- CaCu2O4Si [I-42m, No. 121]: r²SCAN (remark: without LO-TO splitting) highest phonon wavenumber at q = 0 (without LO–TO splitting) 881 1/cm